PBEsol gives the (110) surface of Rb2PdCl3I (space group Amm2) (10.3 Å film) an electron affinity (EA) of 3.91 eV.
HSE06 gives the (001) surface of orthorhombic hafnium germanate (HfGeO4) (space group P2_12_12) (11.0 Å thick film) an ionization potential (IP) of 5.19 eV.
r2SCAN+SOC gives rhombohedral Hf2 In1 N1(11-20) surface (space group R3m) (9.6 Å thick film) a vacuum work function of 3.47 eV.
PBEsol predicts that the (010) surface of ScNb2O6 (space group P21/c) (9.5 Å film) has a surface energy per unit area of 0.96 J m-2.
PBEsol gives the (001) surface of MnGaSn (space group I4/mmm) (6.1 Å film) a net spin moment of 0.99 μ_B/atom.
rVV10 predicts that monoclinic Hf2 S4 Te2 Zr1 (space group C2/m) has a formation energy per atom of -1.37 eV atom⁻¹.
EV93 gives the (010) surface of AgCdInS3 (space group Cm) (6.1 Å film) a calculated lowest direct bandgap of 1.517 eV.
PBEsol gives monoclinic Ag1 I1 Te1 (space group C2/m) a bulk elastic modulus of 25 GPa.
HSE06 predicts that Sn substituting for Ga in chalcopyrite AgGaSe2 (space group I-42d) (1 in 8) has a calculated width of the largest electronic gap close to EF of 0.857 eV and a calculated energy of the lowest unoccupied state relative to the highest occupied state of 0.000 eV. When undoped AgGaSe2 (I-42d) is measured, the band gap is 1.83 eV.
r2SCAN+rVV10 predicts that Ti2Co3NiAl10 (space group Amm2) has a N(E) within ~0.4 eV of EF of 0.413 states/eV per atom and an energy relative to the composition-weighted average of TiNi2Al5 and TiCo2Al5 in their I4/mmm forms of 0.514 meV/atom.
r2SCAN predicts that a phosphorus-for-carbon substitution (P_C) in a sheet of C1 Nb2 Se2 (1 of 9 replaced) has a N(E) within ~0.4 eV of EF of 0.216 states/eV per atom.
PBEsol gives tetragonal S1 Se4 Sn5(100) surface (space group I4/mmm) (4.2 Å thick film) a surface energy per unit area of 0.22 J m-2.
r2SCAN+SOC predicts that neutral aluminum on the titanium site (Al_Ti) in rhombohedral Al3 Pd4 Ti1 (space group R-3m) (calculated in a cell of 32 atoms) has a N(E) within ~0.4 eV of EF of 0.461 states/eV per atom.
PBEsol predicts that double perovskite MgLa2IrO6(010) surface (5.6 Å thick film) has a vacuum work function of 4.36 eV.
vdW-DF-cx predicts that a calcium-for-strontium substitution (Ca_Sr) (8-fold site) in tetragonal La1 Mg4 Sr3 (space group P4/mmm) (1 of 12 replaced) (remark: doubtful: it includes the strain energy of another functional's geometry) has a ΔE_sub of 0.08 eV.
r2SCAN+SOC predicts that a neutral W vacancy (site 3 of 3) in Nb2W3MoC6 (space group Pmm2) (48-atom cell, from the pure elements) (remark: doubtful: it includes the strain energy of another functional's geometry) has a ΔEf of 5.45 eV.